## Si(100)-(2×1), with one Cl on each dimer atom, etch step (*Si)2(*SiCl)GeCl + HCl(g) → (*Si)2GeCl2 + *SiHCl (HCl breaking the Ge-Si dimer bond; Ge in place of the reacting Si atom), 1.18 nm² cell
rev-vdW-DF2//r2SCAN+rVV10 results
remark: r2SCAN+rVV10 missed its lab check on barriers; a lower path may exist
activation barrier (from the adsorbed state): 1.83 eV
transition-state energy (relative to the separated reactants): 1.66 eV
reverse barrier: 1.34 eV